Simulation summary

crystal; space group; system; functional; remark; E_form [eV]
Hf5C3N2; R-3m; neutral Hf vacancy (next to 6 N), 30-atom cell, from the pure elements; PET-OMAD-S (machine-learned potential); -; 3.51
ordered In₀.₆Ga₀.₂Al₀.₂Sb; R3m; neutral Ga-on-Sb antisite defect (site 4 of 5), 40 atoms per supercell, pure elements as reference; r2SCAN+D3(BJ); doubtful: it includes the strain energy of another functional's geometry; 1.62